* amorphous Ga-Zn-O with Ga:Zn = 5:1, O atom (neighbours Ga at 1.80 Å (which has 4 O), Ga at 1.83 Å (5 O), Zn at 2.07 Å (4 O)), quenched structure 4, no defects, broadening of 1 eV, energy axis shifted so the ZnO peak matches experiment: r2SCAN with half a core hole (remark: such values missed their lab check; a learned potential made the glass) onset energy of the oxygen K-edge NEXAFS spectrum at the 0.25 Mb level 532.62 eV, normalized first moment of the O K-edge XAS spectrum over 528–548 eV 539.39 eV, position of the 1st of 5 absorption peaks at the O K edge 534.4 eV, energy position of oxygen K-edge XANES peak 2 of 5 536.2 eV, O K-edge absorption peak energy (3rd of 5 peaks) 538.9 eV, energy of the 4th of 5 peaks in the oxygen K-edge X-ray absorption spectrum 540.5 eV
* Pca2_1 Hf₀.₅Zr₀.₅O₂(001) ferroelectric capacitor with Si-terminated CoSi₂(001) electrodes under short-circuit boundary conditions, 8 cation planes thick, ordered alloy, fluorite-type CoSi2 strained to fit the film, abrupt single-domain model, polarization counted from cubic fluorite, with 1 O added for each outermost cation at its top interface, at the bottom electrode: TASK on r2SCAN+rVV10 geometries (remark: the same calculation in r2SCAN+rVV10 missed its lab check; the electrode is strained by up to 5.1%; an electrode reconstructed; includes any change in the interface's bonding) electron barrier with polarization pointing away from the electrode minus that with it pointing toward the electrode -0.08 eV
* diamond(100)-(2×1), with one H on each dimer atom, after replacing 1.0 H per nm² by F, reaction H(surface) + 1/2 F2(g) → F(surface) + 1/2 H2(g), A = 1.01 nm² per surface cell: HSE06//r2SCAN+rVV10 (remark: r2SCAN+rVV10 missed its lab check on metals) mean energy change of the reaction on going from zero to this coverage -2.07 eV
* bare Cu(110), Si atom (in SiH3; bonded to 3 H, and to 5 Cu of the surface) of the adsorbed product of the step SiH4 → SiH3* + H*, coverage 0.93 per nm²: r2SCAN+rVV10 (remark: the product may have lower forms) min. Si-H bond distance 1.49 angstrom, max. Si-H bond distance 1.63 angstrom, shortest Si–Cu bond length to the surface 2.36 angstrom, longest Si–Cu(surf) bond length 2.67 angstrom, vertical distance above the highest heavy atom of the adsorbate-free surface 1.2 angstrom